According to TASK, Ba1 Ge3 O9 Zr1 (space group P$\bar{6}$c2) has a calculated TASK band gap indirectness (E$_{dir}$ − E$_{g}$) of 0.11 eV.
According to TASK, rhombohedral aluminum carbide (space group R$\bar{3}$m) has a calculated TASK band gap indirectness (E$_{dir}$ − E$_{g}$) of 0.72 eV.
According to TASK, AgHg2BS4 (space group I-42m) has a calculated TASK band gap indirectness (E$_{dir}$ − E$_{g}$) of 0.43 eV.
At the TASK level, SrGa2B2O7 (space group Cmcm) shows a calculated TASK band gap indirectness (E$_{dir}$ − E$_{g}$) of 0.04 eV.
At the TASK level, Ge1 O4 Sn1 (space group Cmmm) shows a calculated TASK band gap indirectness (E$_{dir}$ − E$_{g}$) of 0.00 eV.
At the TASK level, ferroelectric perovskite cadmium titanate (space group Pna2$_{1}$) shows a calculated TASK band gap indirectness (E$_{dir}$ − E$_{g}$) of 0.02 eV.
According to TASK, YAlO$_{3}$ (yttrium orthoaluminate) (space group Pnma) has a calculated TASK band gap indirectness (E$_{dir}$ − E$_{g}$) of 0.00 eV.
According to TASK, BaSiN2 (space group Cmce) has a calculated TASK band gap indirectness (E$_{dir}$ − E$_{g}$) of 0.17 eV.